According to r2SCAN meta-GGA, the (010) face of ordered Al0.5Ga0.5As [Cm, No. 8] (9.9 Å film) (remark: doubtful: it includes the strain energy of another functional's geometry) has a specific surface energy of 0.7 J/m^2.
According to MACE-MPA-0 (machine-learned potential), Re2SbS2 [P21/m] has a Debye temperature from elastic wave velocities of 265.6 K.
According to HSE06@PBE, the (11-20) face of Cs3HBr2 [P-6m2, No. 187] (7.3 Å film) has a theoretical Eg^dir of 3.107 eV.
At the HSE06@PBE level, the (110) face of chalcopyrite MgSiN2 (8.1 Å film) shows an EA of 2.4 eV.
At the DFT (PBEsol) level, the (110) face of zinc-blende CuBr (11.9 Å film) shows an ionisation energy of 5.3 eV.
According to rev-vdW-DF2, a 2D sheet of ordered In0.5Ga0.5S [R3m, No. 160] (1 layer) (remark: doubtful) has an ionisation energy of 6.4 eV.
According to DFT (PBEsol), the point defect Al_Si in La3Si2 [P4/mbm, No. 127] (1 in 12) has an average DOS within approximately ±0.4 eV of the Fermi level of 1.018 states/eV per atom.
At the DFT (PBE) level, CoB [Pnma, No. 62] (remark: doubtful) shows an average DOS within approximately ±0.2 eV of the Fermi level of 0.173 states/eV per atom.
According to DFT (PBEsol), ordered HgS0.5Se0.5 [P3m1, No. 156] (remark: doubtful) has an elastic stiffness c44 of 12.10 GPa, a νH of 0.382, a vL (polycrystal) of 3.067 km s⁻¹, a polycrystalline shear wave velocity of 1.342 km s⁻¹ and a Debye temperature from elastic wave velocities of 149.9 K.
At the mBJ level, the point defect O_N in willemite-II Si3N4 (12.5% O) shows a theoretical widest band gap in the vicinity of the Fermi level of 4.211 eV and a theoretical gap between the highest occupied and lowest unoccupied levels of 0.000 eV. Experiment gives undoped Si3N4 (amorphous) a band gap of 5.0 eV (stoichiometric).
At the DFT (PBE) level, a neutral Nb vacancy in ferroelectric LiNbO3 [R3c] (40-atom cell) shows a net spin magnetisation per cell of 5 Bohr magnetons and a maximum spin magnetic moment on a single atom of 0.832 Bohr magnetons.
At the PET-OMat-S (machine-learned potential) level, the (110) face of ScTaGa2As2 [F222, No. 22] (6.6 Å film) shows a specific surface energy of 0.9 J/m^2.
At the PET-OMat-S (machine-learned potential) level, Si2Ge5C [P-42m] shows an enthalpy of formation of 0.3 eV atom⁻¹.
According to EAM (force field), TiMoW2Fe8 [P3m1, No. 156] has a G_VRH of 92.11 GPa, a Hill Young's modulus EH of 242.2 GPa, an elastic stiffness c11 of 355.3 GPa, an elastic stiffness c12 of 154.4 GPa, an elastic stiffness c13 of 149.5 GPa and an elastic stiffness c33 of 347.4 GPa.
At the HSE06@PBE level, SnSiO4 [Cmmm] shows a theoretical bandgap of 4.0 eV.
According to DFT (PBEsol), ordered In0.5Ga0.5Sb [Cm, No. 8] has a lowest optical-branch frequency at the BZ center (negative for an imaginary mode) of 41.88 1/cm.
At the PET-MAD-S 1.6 (machine-learned potential) level, ordered Ba0.5Sr0.5Hf0.5Zr0.5O3 [Pmmm, No. 47] shows a maximum zone-centre phonon frequency ω_max of the modelled cell of 810.9 1/cm.
At the HSE06@PBE level, a 2D sheet of InTeI shows an EA of 3.9 eV.
At the PET-MAD-S 1.6 (machine-learned potential) level, La2Pd4CdPb [P-3m1] shows an enthalpy of formation of -0.8 eV atom⁻¹.
At the DFT-LDA level, a 2D sheet of FeGa2S4 [P-3m1, No. 164] (2 layers) shows a theoretical bandgap of 0.0 eV.
According to r2SCAN meta-GGA, the point defect Bi_Ti in TiHfCN [I-4m2, No. 119] (1 in 8) has an average DOS within approximately ±0.4 eV of the Fermi level of 0.260 states/eV per atom.
According to PBE+D3(BJ), Sb substituting for Se in trigonal Se [P3121] (1 in 27) has a substitutional energy of 0.0 eV.
At the AM05 level, the (100) face of ordered Hf0.5Zr0.5O2 [Cmmm, No. 65] (3.4 Å film) shows a WF of 5.5 eV.
According to DFT (PBEsol), the point defect V_S (q = 0) in Rb2S [Pnma, No. 62] (24-atom cell, S-rich) has a formation enthalpy of 3.8 eV.
At the HSE06 hybrid DFT level, the point defect As_C in a sheet of C (1 in 32) (remark: doubtful) shows an ionisation energy of 4.8 eV.
According to HSE06@PBE, the (11-20) surface of GeSi5 [P3m1] (7.8 Å film, hydrogen-capped) has an ionisation energy of 5.1 eV.
At the DFT-LDA level, the point defect Sb_Te in K2Te [Fm-3m, No. 225] (1 in 8) (remark: doubtful: it includes the strain energy of another functional's geometry) shows a substitutional energy of 2.7 eV.
At the PBE0 level, the point defect Pb_Cu in CuHFCl [R3m, No. 160] (under -1% of biaxial strain in the (0001) plane (on the ordered crystal's own axes), 1 in 8) (remark: doubtful) shows a theoretical widest band gap in the vicinity of the Fermi level of 1.530 eV and a net spin magnetisation per cell of 1 Bohr magnetons.
According to PET-OMAD-S (machine-learned potential), the (010) surface of TiMo2 [Fmmm] (9.1 Å film) has a specific surface energy of 2.5 J/m^2.
According to WC, BeZnTa6Ga2 [Amm2, No. 38] has an average DOS within approximately ±0.4 eV of the Fermi level of 0.514 states/eV per atom.
According to r2SCAN meta-GGA, SrInCdSb2 [P3m1, No. 156] has an average DOS within approximately ±0.4 eV of the Fermi level of 0.260 states/eV per atom.
At the WC level, the (001) surface of tetragonal WSi2 [I4/mmm] (7.8 Å film) shows a WF of 4.5 eV. Experimentally, WSi2 (I4/mmm) has a work function of 4.62 eV.